Computed values

[r²SCAN] tin on the Ni sublattice at the Σ3 (111)[1-10] symmetric tilt grain boundary in NiAl with the CsCl structure, number of solute atoms per unit GB area = 1.76 nm⁻² (remark: not checked against measurements): energy of segregation from the same kind of site in bulk NiAl to the most stable site (negative if bound) = -1.37 eV